PBEsol gives tetragonal HfTi3 (No. 123) a ρλ figure of merit for basal-plane transport of 5.658 10⁻¹⁶ Ω m² and a ρ0λ along c of 5.721 10⁻¹⁶ Ω m².